Simulation summary

Crystal & Space group & Method & Remark & Result \\
\hline
GaAlInB5N8 & Pm & r2SCAN & - & maximum phonon frequency at Γ (simulation cell) 1242 1/cm \\
rhombohedral In$_{2}$Ga$_{2}$TeS$_{3}$ & R3m & PBE+D3(BJ) & - & maximum phonon frequency at Γ (simulation cell) 294.5 1/cm \\
monoclinic Pb$_{2}$Bi$_{2}$Fe$_{2}$ZrTiO$_{12}$ & C2 & MACE-MPA-0 (machine-learned potential) & not the ground state & maximum phonon frequency at Γ (simulation cell) 789.9 1/cm \\
orthorhombic Sc$_{2}$GaN$_{3}$ & Cmc2$_{1}$ & r2SCAN & - & maximum phonon frequency at Γ (simulation cell) 678.0 1/cm \\
orthorhombic Rb$_{2}$AgInBr$_{3}$Cl$_{3}$ & Fmm2 & PET-MAD-S 1.6 (machine-learned potential) & - & maximum phonon frequency at Γ (simulation cell) 258.9 1/cm \\
SnSiO4 & I41md & MACE-MPA-0 (machine-learned potential) & - & maximum phonon frequency at Γ (simulation cell) 840.6 1/cm \\
tetragonal K$_{3}$NaTa$_{2}$Nb$_{2}$O$_{12}$ & P-4m2 & PBE & - & maximum phonon frequency at Γ (simulation cell) 885.3 1/cm \\
tetragonal ordered Sn$_{0.75}$Ge$_{0.25}$O$_{2}$ & I-42m & MACE-MPA-0 (machine-learned potential) & - & maximum phonon frequency at Γ (simulation cell) 705.0 1/cm \\
Y4P2SeS2 & P-42m & PBE & - & maximum phonon frequency at Γ (simulation cell) 350.2 1/cm; ΔE$_{mix}$ vs. P-43m Y$_{4}$P$_{2}$Se$_{3}$ and P-43m Y$_{4}$P$_{2}$S$_{3}$ -2.580 meV atom⁻¹ \\
trigonal Na$_{3}$S$_{2}$O & P3 & PBE & - & maximum phonon frequency at Γ (simulation cell) 666.6 1/cm; ΔE$_{mix}$ vs. P-62m NaO and P-62m NaS -27.32 meV atom⁻¹ \\
rocksalt lead selenide & Fm-3m & PBE & - & maximum phonon frequency at Γ (simulation cell) 80.69 1/cm \\
K2WBr5Cl & I4mm, #107 & PET-OMat-S (machine-learned potential) & - & maximum phonon frequency at Γ (simulation cell) 295.7 1/cm \\